Hg2ZnSTe2 [Imm2], (010) surface, 4.4 Å film by DFT (PBEsol) → average nearest-neighbour interatomic distance 2.529 Å, slab thickness d between the centres of the outermost atoms 4.107 Å, minimum nearest-neighbour distance 2.370 Å
alpha-W (1 1 1) surface, 4.6 Å slab by DFT (PBE) → average nearest-neighbour interatomic distance 2.500 Å, slab thickness d between the centres of the outermost atoms 3.160 Å, minimum nearest-neighbour distance 2.441 Å